Simulation summary

Compound; System; Functional; Remark; Initial-state Ga 1s core-level binding energy shift relative to the Ga average in the defect-free film [eV]; Initial-state ΔBE(Ga 1s) vs. the same atom without the defect [eV]
non-crystalline InGaZnO₄ formed by cooling at 270 kelvin per picosecond; "Ga atom (bonded to 4 O; 3.95 Å from the defect) at an O vacancy (charge +2; the missing O was bonded to 1 In, 2 Ga and 1 Zn; nearest metals Ga at 2.1 Å, In at 2.2 Å, Ga at 2.3 Å, Zn at 2.4 Å and Ga at 3.6 Å)"; r2SCAN; "not checked against measurements; a learned potential made the glass; without the cell's charged background, about 0.2 eV higher per unit of positive charge; with the core hole its sign may differ"; 0.43; 0.08
amorphous gallium zinc oxide with an atomic Ga:Zn ratio of 5:1; "Ga atom (bonded to 4 O; 3.49 Å from the defect) at an O vacancy (charge +2; the missing O was bonded to 1 Ga and 2 Zn; nearest metals Ga at 2.3 Å, Zn at 2.9 Å, Ga at 2.9 Å, Zn at 2.9 Å and Ga at 3.3 Å)"; r2SCAN; "not checked against measurements; a learned potential made the glass; without the cell's charged background, about 0.2 eV higher per unit of positive charge; with the core hole its sign may differ"; 0.31; 0.15
amorphous indium gallium oxide with an atomic In:Ga ratio of 1:1; "Ga atom (neighbours O at 1.84, 1.85 and 1.85 Å; H at 1.61 Å; nearest metal Ga at 3.02 Å; 1.61 Å from the defect) at an O vacancy holding two H (charge 0; as two H on metals; the missing O was bonded to 2 In and 1 Ga; nearest metals Ga at 1.9 Å, In at 2.1 Å, In at 2.2 Å, Ga at 3.6 Å and In at 3.7 Å)"; r2SCAN; "not checked against measurements; a learned potential made the glass; with the core hole its sign may differ"; 0.21; 0.34
amorphous In-Ga-Zn oxide (In:Ga:Zn = 2:1:3); "Ga atom (bonded to 4 O; 3.90 Å from the defect) at interstitial H (charge +1; as a hydroxyl; nearest metals Zn at 2.5 Å, Zn at 2.5 Å, In at 2.7 Å, Zn at 2.7 Å and In at 3.0 Å)"; r2SCAN; "not checked against measurements; a learned potential made the glass; without the cell's charged background, about 0.2 eV higher per unit of positive charge; with the core hole its sign may differ"; 0.09; 0.00
amorphous indium gallium zinc oxide with an atomic ratio of In:Ga:Zn = 1:3:2; "Ga atom (bonded to 4 O; 3.81 Å from the defect) at an O vacancy (charge +2; the missing O was bonded to 1 In and 2 Ga; nearest metals Ga at 2.3 Å, In at 2.3 Å, Ga at 2.8 Å, Ga at 3.2 Å and Ga at 3.2 Å)"; r2SCAN; "not checked against measurements; a learned potential made the glass; without the cell's charged background, about 0.2 eV higher per unit of positive charge; with the core hole its sign may differ"; 0.38; 0.11
a-Ga₂O₃; "Ga atom (bonded to 4 O; 3.52 Å from the defect) at an O vacancy (charge +2; the missing O was bonded to 3 Ga; nearest metals Ga at 2.6 Å, Ga at 2.8 Å, Ga at 2.8 Å, Ga at 3.0 Å and Ga at 3.2 Å)"; r2SCAN; "not checked against measurements; a learned potential made the glass; without the cell's charged background, about 0.2 eV higher per unit of positive charge; with the core hole its sign may differ"; -0.06; -0.07
amorphous indium gallium oxide with an atomic In:Ga ratio of 1:2; "Ga atom (neighbours O at 1.89, 1.93, 1.94, 1.97 and 2.22 Å; nearest metal In at 2.99 Å; 2.28 Å from the defect) at interstitial H (charge +1; as a hydroxyl; nearest metals Ga at 2.3 Å, In at 2.5 Å, In at 2.5 Å, Ga at 2.7 Å and Ga at 2.9 Å)"; r2SCAN; "not checked against measurements; a learned potential made the glass; without the cell's charged background, about 0.2 eV higher per unit of positive charge; with the core hole its sign may differ"; 0.44; 0.58
amorphous indium gallium zinc oxide with an atomic ratio of In:Ga:Zn = 3:1:1; "Ga atom (bonded to 4 O; 3.99 Å from the defect) at an O vacancy (charge +2; the missing O was bonded to 1 In and 3 Zn; nearest metals Zn at 2.2 Å, Zn at 2.6 Å, In at 2.7 Å, Zn at 2.7 Å and Zn at 3.3 Å)"; r2SCAN; "not checked against measurements; a learned potential made the glass; without the cell's charged background, about 0.2 eV higher per unit of positive charge; with the core hole its sign may differ"; -0.03; -0.15
amorphous indium gallium zinc oxide with an atomic ratio of In:Ga:Zn = 2:1:1; "Ga atom (bonded to 4 O; to 5 O without the defect; 2.36 Å from the defect) at an O vacancy holding one H (charge +1; as H on metal; the missing O was bonded to 2 Ga and 1 Zn; nearest metals Ga at 1.9 Å, Zn at 1.9 Å, Ga at 2.4 Å, Ga at 2.4 Å and Ga at 3.4 Å)"; r2SCAN; "not checked against measurements; a learned potential made the glass; without the cell's charged background, about 0.2 eV higher per unit of positive charge; with the core hole its sign may differ"; 0.53; 0.30
amorphous In-Ga-Zn oxide (In:Ga:Zn = 2:3:1); "Ga atom (bonded to 4 O; 1.72 Å from the defect) at an O vacancy (charge +2; the missing O was bonded to 2 In, 1 Ga and 1 Zn; nearest metals Ga at 1.7 Å, Zn at 2.1 Å, In at 2.4 Å, In at 2.5 Å and In at 3.5 Å)"; r2SCAN; "not checked against measurements; a learned potential made the glass; includes a lasting rearrangement of the glass; without the cell's charged background, about 0.2 eV higher per unit of positive charge; with the core hole its sign may differ"; 0.09; 0.26
amorphous indium gallium oxide with an atomic In:Ga ratio of 1:5; "Ga atom (bonded to 4 O; 3.35 Å from the defect) at an O vacancy holding two H (charge 0; as two H on metals; the missing O was bonded to 1 In and 3 Ga; nearest metals Ga at 2.1 Å, Ga at 2.1 Å, In at 2.3 Å, Ga at 2.8 Å and In at 3.5 Å)"; r2SCAN; "not checked against measurements; a learned potential made the glass; with the core hole its sign may differ"; -0.07; -0.13
amorphous indium gallium zinc oxide with an atomic ratio of In:Ga:Zn = 1:1:4; "Ga atom (bonded to 4 O; 3.77 Å from the defect) at interstitial H (charge -1; as a hydroxyl; nearest metals Zn at 2.3 Å, In at 2.6 Å, Ga at 2.7 Å, In at 2.8 Å and Ga at 2.8 Å)"; r2SCAN; "not checked against measurements; a learned potential made the glass; it may ionize in a larger cell; metals trap two of the electrons, and in HSE06 such forms are almost never as stable as charge +1; without the cell's charged background, about 0.2 eV higher per unit of positive charge; with the core hole its sign may differ"; -0.12; -0.03